{"compound": "Fe5PtNi4", "space_group": "Pmmm", "method": "AM05", "remark": "doubtful: it includes the strain energy of another functional's geometry", "heat of formation [eV/atom]": 0.0}
{"compound": "NbW3S4Se4", "space_group": "Pm", "method": "PBE+D3(BJ)", "length of lattice vector a [Å]": 5.636, "lattice constant b [Å]": 3.253, "unit-cell edge length c [Å]": 12.33}
{"compound": "Zn3Cd2Se2Te3", "space_group": "R3m", "system": "P_{Te} defect (next to 1 Cd and 3 Zn), 16.7% P", "method": "DFT (PBE)", "length of lattice vector a [Å]": 4.278, "unit-cell edge length c [Å]": 53.93, "mean dopant-site bond length (CN = 4) [Å]": 2.516, "relative variation of the volume per atom [%]": -3.862}
{"compound": "o-HfO2", "space_group": "Pca21", "system": "neutral Li_{i} defect, 24-atom cell, Hf-rich", "method": "optB88-vdW", "remark": "doubtful: it includes the strain energy of another functional's geometry", "formation enthalpy [eV]": 2.1}
{"compound": "GeSSe", "space_group": "P3m1", "system": "two-dimensional crystal, 3 layers", "method": "PBE+D3(BJ)", "remark": "doubtful", "work function [eV]": 5.9}
{"compound": "YB2C2", "space_group": "P4/mbm", "system": "Ta_{Y} defect, 1 in 8", "method": "LDA+SOC", "electronic density of states near the Fermi level (within about 0.4 eV) [states/eV per atom]": 0.151}
{"compound": "Ta2Be", "space_group": "I4/mcm", "method": "DFT (PBE)", "electronic density of states near the Fermi level (within about 0.4 eV) [states/eV per atom]": 0.686}
{"compound": "SnGeO4", "space_group": "P-421m", "system": "(100) surface, 4.6 Å film", "method": "DFT (PBEsol)", "electron affinity χ [eV]": 5.9}
{"compound": "Cu4AgCo2", "space_group": "C2/m", "method": "PET-OMat-S (machine-learned potential)", "V/N [Å³/atom]": 12}
{"compound": "elpasolite AlNaK2F6(110) slab", "system": "5.7 Å film", "method": "r2SCAN+D3(BJ)-ATM", "electron affinity χ [eV]": 1.4}
{"compound": "beta-Si3N4(0001) slab", "space_group": "P63/m", "system": "5.8 Å film", "method": "DFT (PBE)", "E_vac − E_VBM [eV]": 6.3}
{"compound": "TaWN2", "space_group": "P-6m2", "system": "(11-20) surface, 8.7 Å film", "method": "vdW-DF-cx", "remark": "doubtful: it includes the strain energy of another functional's geometry", "surface energy γ [J/m2]": 2.7}
{"compound": "Y2O3", "space_group": "R-3c", "system": "(0001) surface, 10.0 Å film", "experiment": "Y2O3 (cubic, Ia-3): mean surface energy = 1.66 J/m² (surface enthalpy)", "method": "DFT (PBEsol)", "surface energy γ [J/m2]": 1.5}
{"compound": "1T-PtSe2", "space_group": "P-3m1", "method": "DFT (LDA)", "electronic density of states near the Fermi level (within about 0.2 eV) [states/eV per atom]": 0.249}
{"compound": "VFe2Se4", "space_group": "C2/m", "system": "two-dimensional crystal, 1 layer", "method": "rev-vdW-DF2", "electronic density of states near the Fermi level (within about 0.2 eV) [states/eV per atom]": 0.649, "spin polarization near the Fermi level [%]": -9.22, "largest local magnetic moment (spin contribution) [Bohr magnetons]": 2.310}
{"compound": "TaNbO5", "space_group": "Pmm2", "system": "neutral Nb-on-Ta antisite (5-fold site), 28-atom cell", "method": "HSE06@PBE", "calculated max. energy gap near EF [eV]": 3.487, "calculated E_gap (HOMO-LUMO) [eV]": 3.487}